Calculated properties

Calculations on Ni at the Cu position (NiCu) in CdCu2SiTe2Se2 in Fmm2, #42 with r²SCAN+rVV10 with HSE06 band edges yield a number of unpaired electrons per defect of charge +1 of 2 and a number of unpaired electrons per defect of charge 0 of 1.
With r²SCAN+rVV10, we obtain for a (0 0 1)-oriented surface of InMgBr3 in Pnma, #62 (terminated by Br over In) a surface energy of 0.18 J/m2.
With HSE06 hybrid DFT, we obtain for a (0 0 1)-oriented surface of FeBa2O4 in P21/c, #14 (terminated by Ba over O, from the bulk band edges) an electron affinity (EA) of 1.95 eV.
Calculations on the (001) surface of K2VO2F3 in Pnma (ending in K over F) with r2SCAN meta-GGA yield a surface energy of 0.22 J/m2.
Calculations on a Sb-on-S antisite (SbS) in chalcostibite CuSbS2 (growth environment most conducive to this defect, lattice site 4c (0.12, 0.25, 0.32)) with r²SCAN+rVV10 with HSE06 band edges (remark: further charges may be stable) yield a ΔHf (EF = E_VBM + Eg/2) of 1.10 eV.
With HSE06 hybrid DFT, we obtain for a vacant Al site (VAl) in AlGa3N4 in Pm, #6 a trap level Et − Ev (−2/−3) of 2.41 eV and a trap depth Ec − Et (−2/−3) of 1.31 eV.
Calculations on Zn on Ga's site next to a vacancy of Sb in zinc-blende GaSb in F-43m with HSE06 hybrid DFT (remark: the host may rearrange around Zn_Ga–v_Sb(-2); shallow levels aren't counted) yield a lowest stable charge state of -2 e.
With PBE0, we obtain for Mg at the Zr position paired with Nb at the Zr position (MgZr–NbZr) in monoclinic ZrO2 a complex binding energy (Mg_{Zr}^-2 + Nb_{Zr}^+1 -> (Mg_{Zr}–Nb_{Zr})^-1, energy cost of separating the pair) of 0.55 eV, a complex binding energy (Mg_{Zr}^-2 + Nb_{Zr}^0 -> (Mg_{Zr}–Nb_{Zr})^-2, energy cost of separating the pair) of 0.10 eV and a complex binding energy (Mg_{Zr}^-2 + Nb_{Zr}^-1 -> (Mg_{Zr}–Nb_{Zr})^-3, energy cost of separating the pair) of -0.30 eV.